Calculated properties

formula	space group	case	functional	result
monoclinic hafnium oxide	-	sheared by +3.6% between the [100] and [010] axes	PET-OMat-S (machine-learned potential)	ΔE vs. the undeformed cell 6.103 meV/atom; shear stress σs 4.653 GPa
Ta3W2Ru5	#10	+2% biaxial strain in (001), no Poisson relaxation	MACE-MPA-0 (machine-learned potential)	ΔE vs. the undeformed cell 23.06 meV/atom; average in-plane normal stress (+ tensile, − compressive) 11.20 GPa